Computed values

quartz (silica) [No. 154], substitutional Ge impurity at the Si site adjacent to interstitial F, charge 0, spin 1/2, about C1 symmetry, nucleus: F with 1 Ge at 1.82 Å and 1 O at 2.02 Å, part of the defect, 2.02 Å from the atom with the most spin by DD-PBE0 on HSE06 geometries (remark: HSE06, which gave the structure, may spread the hole too far) -> a_iso(¹⁹F) 369 MHz, ¹⁹F axial hyperfine parameter (A∥ − a_iso)/2 407 MHz, site spin magnetisation (Voronoi-cell integration) 0.192 electrons